* Cd₄Ba₄P₄BrCl₃ (R3m, no. 160): PET-MAD-S 1.6+D3(BJ) (machine-learned potential) elastic constant C44 2.86 GPa, highest zone-centre vibration of the computed cell 288.0 cm⁻¹, energy of mixing from BaCdPCl and BaCdPBr in the R3m structure 1.172 meV/atom, Poisson's ratio (Hill average) 0.363